Simulation summary

Within DFT-r2SCAN, monoclinic lithium sulfide LiS2 (#14) is found to have an average electron effective mass of 0.82 m_0.
Within DFT-r2SCAN, trigonal sodium thallium osmium fluoride NaTlOsF6 (#149) is found to have an average electron effective mass of 18.00 m_0.
Within r2SCAN+rVV10, monoclinic rubidium praseodymium terbium selenide Rb3PrTb2Se6 (#12) is found to have an average electron effective mass of 0.53 m_0.
C23H16S (P-1) was studied in r2SCAN+rVV10, where its average electron effective mass equals 5.60 m_0.